First-principles data

Compound & Symmetry & Functional & Remark & Result \\
\hline
hafnium zirconium selenide HfZrSe$_{6}$ & Pm, monoclinic & HSE06+D3 & - & calculated E$_{g}$^dir 1.06 eV; calculated band gap with SOC 0.59 eV; crystal density 6.90 g/cc; ΔE vs. competing phases 0 meV/atom \\
BeI$_{2}$Cl$_{4}$ & P-4, tetragonal & HSE06 hybrid DFT & - & calculated E$_{g}$^dir 3.23 eV \\
thallium yttrium gallium sulfide TlY$_{2}$GaS$_{4}$ & R-3m, rhombohedral & HSE06 hybrid DFT & - & calculated E$_{g}$^dir 2.78 eV; crystal density 4.79 g/cc \\
Rb-Na-Bi compound RbNa$_{2}$Bi & Pmmn, orthorhombic & HSE06 hybrid DFT & - & calculated E$_{g}$^dir 0.30 eV \\
Nb$_{3}$As$_{2}$Se$_{5}$ & I4mm, tetragonal & r2SCAN meta-GGA & - & calculated E$_{g}$^dir 1.12 eV \\
Cs2RhH5 & P4/mmm & HSE06 hybrid DFT & - & calculated E$_{g}$^dir 1.96 eV \\
Ti2Ir2ZnSn2 & I-42d & HSE06 hybrid DFT & - & calculated E$_{g}$^dir 1.36 eV \\
BiAsO4 & I41/a & HSE06 hybrid DFT & - & calculated E$_{g}$^dir 4.47 eV \\
thortveitite-type scandium pyrogermanate & - & HSE06 hybrid DFT & - & calculated E$_{g}$^dir 6.41 eV; crystal density 4.21 g/cc; ΔE vs. competing phases -7 meV/atom \\
KNO$_{2}$F(NO$_{3}$) & Amm2, orthorhombic & HSE06 hybrid DFT & - & calculated E$_{g}$^dir 3.91 eV \\
Bi$_{2}$HgSe$_{2}$Cl$_{4}$ & Pnnm, orthorhombic & HSE06 hybrid DFT & - & calculated E$_{g}$^dir 3.05 eV \\
holmium bismuth cadmium oxide HoBiCd$_{2}$O$_{6}$ & R3, rhombohedral & HSE06 hybrid DFT & 4f levels left out & calculated E$_{g}$^dir 2.64 eV \\